compound, case, functional, remark, mean length of the stretching bonds [Å]
OH-terminated α-cristobalite SiO₂(101) with 4.9 single Si-OH groups per nm², "band of the symmetric Al-C stretch of CH3 bonded to Al (mixed with the rock of CH3 bonded to Al; the higher in wavenumber of 2 such; one mode per cell) at the reacting site after the step O-SiMe3* + Al2Me6 → O-Al2Me5* + SiMe4 (earlier: SiMe3(NMe2) binds at O-H and loses NMe2 as HNMe2), computational cell 1.6 nm² in area", rev-vdW-DF2, the product may have lower forms, 1.976